Computed values

Calculations on KMgAsI6 (P312, trigonal) with r²SCAN+rVV10 yield an average QTAIM atomic volume of K of 22.5 Å³, an average QTAIM atomic volume of Mg of 6.5 Å³, an average QTAIM atomic volume of As of 18.5 Å³ and an average QTAIM atomic volume of I of 50.9 Å³. Calculations on La(BH4)3 (Fm-3c, cubic) with r2SCAN yield an average QTAIM atomic volume of La of 19.6 Å³, an average QTAIM atomic volume of B of 3.6 Å³ and an average QTAIM atomic volume of H of 10.3 Å³. With r2SCAN, we obtain for Y6Ru5Pd (Immm, orthorhombic) an average QTAIM atomic volume of Y of 14.5 Å³, an average QTAIM atomic volume of Ru of 25.2 Å³ and an average QTAIM atomic volume of Pd of 24.6 Å³. With r2SCAN, we obtain for GdCoC2 (Amm2) an average QTAIM atomic volume of Gd of 15.2 Å³, an average QTAIM atomic volume of Co of 12.5 Å³ and an average QTAIM atomic volume of C of 10.6 Å³. Calculations on KFeCr2O8 (C2/m, monoclinic) with r²SCAN+U yield an average QTAIM atomic volume of K of 20.1 Å³, an average QTAIM atomic volume of Fe of 7.4 Å³, an average QTAIM atomic volume of Cr of 7.3 Å³ and an average QTAIM atomic volume of O of 16.7 Å³. Calculations on Mg2Rh3Ge (Cmmm, orthorhombic) with r2SCAN yield an average QTAIM atomic volume of Mg of 5.0 Å³, an average QTAIM atomic volume of Rh of 20.8 Å³ and an average QTAIM atomic volume of Ge of 12.9 Å³. Calculations on tin(II) sulfide (P-1, triclinic) with r²SCAN+rVV10 yield an average QTAIM atomic volume of Sn of 23.0 Å³ and an average QTAIM atomic volume of S of 26.6 Å³. Calculations on Mg2NiIr (Fm-3m, cubic) with r2SCAN yield an average QTAIM atomic volume of Mg of 5.0 Å³, an average QTAIM atomic volume of Ni of 17.6 Å³ and an average QTAIM atomic volume of Ir of 29.3 Å³. With r2SCAN, we obtain for Mg5Au6 (Immm) an average QTAIM atomic volume of Mg of 5.7 Å³ and an average QTAIM atomic volume of Au of 28.5 Å³. With r2SCAN, we obtain for Rh3PdSn2 (Cmmm, orthorhombic) an average QTAIM atomic volume of Rh of 16.5 Å³, an average QTAIM atomic volume of Pd of 15.6 Å³ and an average QTAIM atomic volume of Sn of 15.0 Å³. With r²SCAN+U, we obtain for Sr2CoTiO6 (Fm-3m, cubic) an average QTAIM atomic volume of Sr of 14.8 Å³, an average QTAIM atomic volume of Co of 6.5 Å³, an average QTAIM atomic volume of Ti of 6.7 Å³ and an average QTAIM atomic volume of O of 11.6 Å³. With r2SCAN, we obtain for FeCuZn3 (P21/m) an average QTAIM atomic volume of Fe of 12.5 Å³, an average QTAIM atomic volume of Cu of 13.1 Å³ and an average QTAIM atomic volume of Zn of 12.9 Å³. With r²SCAN+rVV10, we obtain for Rb4OTe (Cmcm, orthorhombic) an average QTAIM atomic volume of Rb of 30.4 Å³, an average QTAIM atomic volume of O of 21.4 Å³ and an average QTAIM atomic volume of Te of 65.7 Å³. Calculations on BaLaCoTaO6 (Cm, monoclinic) with r²SCAN+U yield an average QTAIM atomic volume of Ba of 20.7 Å³, an average QTAIM atomic volume of La of 18.5 Å³, an average QTAIM atomic volume of Co of 9.1 Å³, an average QTAIM atomic volume of Ta of 8.8 Å³ and an average QTAIM atomic volume of O of 12.6 Å³. Calculations on Sc2Nb4Al3C3 (C2/c, monoclinic) with r2SCAN yield an average QTAIM atomic volume of Sc of 11.2 Å³, an average QTAIM atomic volume of Nb of 15.1 Å³, an average QTAIM atomic volume of Al of 21.4 Å³ and an average QTAIM atomic volume of C of 12.6 Å³. With r²SCAN+U, we obtain for Li5Cr2V3O10 (P-1, triclinic) an average QTAIM atomic volume of Li of 2.9 Å³, an average QTAIM atomic volume of Cr of 7.6 Å³, an average QTAIM atomic volume of V of 7.7 Å³ and an average QTAIM atomic volume of O of 12.4 Å³. With r2SCAN, we obtain for HfRhPdGa (F-43m, cubic) an average QTAIM atomic volume of Hf of 12.5 Å³, an average QTAIM atomic volume of Rh of 19.1 Å³, an average QTAIM atomic volume of Pd of 18.0 Å³ and an average QTAIM atomic volume of Ga of 13.6 Å³. Calculations on Cs3In2PuBr9 (C2/m, monoclinic) with r²SCAN+U yield an average QTAIM atomic volume of Cs of 43.8 Å³, an average QTAIM atomic volume of In of 24.4 Å³, an average QTAIM atomic volume of Pu of 21.4 Å³ and an average QTAIM atomic volume of Br of 43.3 Å³. With r2SCAN, we obtain for FeCuP (P4/nmm, tetragonal) an average QTAIM atomic volume of Fe of 9.6 Å³, an average QTAIM atomic volume of Cu of 11.4 Å³ and an average QTAIM atomic volume of P of 15.1 Å³. Calculations on Co12P7 (P-6, hexagonal) with r2SCAN yield an average QTAIM atomic volume of Co of 9.5 Å³ and an average QTAIM atomic volume of P of 12.4 Å³. Calculations on NaScSn2F8 (P-1, triclinic) with r²SCAN+rVV10 yield an average QTAIM atomic volume of Na of 8.5 Å³, an average QTAIM atomic volume of Sc of 8.2 Å³, an average QTAIM atomic volume of Sn of 24.0 Å³ and an average QTAIM atomic volume of F of 15.9 Å³. With r²SCAN+rVV10, we obtain for (NO2)BF4 (P21/c, monoclinic) an average QTAIM atomic volume of B of 1.0 Å³, an average QTAIM atomic volume of N of 6.0 Å³, an average QTAIM atomic volume of O of 13.1 Å³ and an average QTAIM atomic volume of F of 15.2 Å³. With r2SCAN, we obtain for MgNi9Ge2 (P4/mmm) an average QTAIM atomic volume of Mg of 4.8 Å³, an average QTAIM atomic volume of Ni of 11.7 Å³ and an average QTAIM atomic volume of Ge of 12.3 Å³. With r2SCAN, we obtain for Y8FeGa2 (C2/m, monoclinic) an average QTAIM atomic volume of Y of 22.4 Å³, an average QTAIM atomic volume of Fe of 39.7 Å³ and an average QTAIM atomic volume of Ga of 38.4 Å³.